{"compound": "pristine Mo(110)", "system": "H2 adsorbed on a full inhibitor layer of 1,3-dimethylimidazol-2-ylidene (bound by IMe → C5H7N2* + ½ H2; 2.6 per nm²), surface cell area 1.54 nm², p = 10 Pa", "method": "transition-state theory on r2SCAN+rVV10", "remark": "this method missed its lab check on layers' densities and losses", "log10 of the equilibrium fractional coverage by the intact molecule at 250 °C, ignoring reactions": -7.5}
{"compound": "amorphous HfO2 with 6.7 OH per nm²", "system": "tetrakis(dimethylamido)hafnium adsorbed on a full inhibitor layer of iodoethane (bound by EtI → C2H5* + I*; 1.7 per nm²), less one molecule per cell,, 1.19 nm² cell, gas at 10 Pa", "method": "transition-state theory on r2SCAN+rVV10", "remark": "not checked against measurements; one patch of a glass that a learned potential made; with estimated vibrations", "log10 of the equilibrium fractional coverage by the intact molecule at 250 °C, ignoring reactions": -4.3}
{"compound": "dimerized Ge(100)-(2×1) surface saturated with one H atom per dimer atom", "system": "butanethiol adsorbed, surface cell area 1.28 nm², p = 10 Pa", "method": "transition-state theory on r2SCAN+rVV10", "remark": "not checked against measurements", "log10 of the equilibrium fractional coverage by the intact molecule at 250 °C, ignoring reactions": -9.5}
{"compound": "amorphous SiO2 with 4.1 OH per nm²", "system": "MoCl5 adsorbed on a full inhibitor layer of butylphosphonic acid (bound by BuPO3H2 + OH* → PC4H10O3* + H2O; 3.4 per nm²), 1.45 nm² cell, gas at 10 Pa", "method": "transition-state theory on optB88-vdW//r2SCAN+rVV10", "remark": "not checked against measurements; one patch of a glass that a learned potential made; the slab has a lower form; with estimated vibrations", "log10 of the equilibrium fractional coverage by the intact molecule at 400 °C, ignoring reactions": -7.1}